Simulation summary

Formula; Symmetry; Method; Result
Ni8As2P; C2/m; r2SCAN meta-GGA; "reflectivity (450 nm) 45 %; reflectivity (550 nm) 52 %; reflectivity (633 nm) 58 %; reflectivity (650 nm) 58 %"
TiFePt2; I4/mmm; r2SCAN meta-GGA; net magnetic moment μ 0.7 μB per atom
Nb2Mn3Si; P63/mmc; r2SCAN meta-GGA; resistivity × MFP, worst axis 16.4 ×10⁻¹⁶ Ω m²
LaYCo4; Pmmm; r2SCAN meta-GGA; "elastic constant C11 173 GPa; elastic constant C12 46.4 GPa; elastic constant C13 100 GPa; elastic constant C22 144 GPa; elastic constant C23 46.9 GPa; elastic constant C33 174 GPa"